Calculations on tetragonal titanium zinc antimonide (TiZnSb) (P4/nmm) with DFT (PBE) yield a net spin moment of 0.0 μB per atom.